Simulation summary

cubic Rb$_3$NbTe$_4$ [I-43m]; r2SCAN; mean electron mass 0.85 electron masses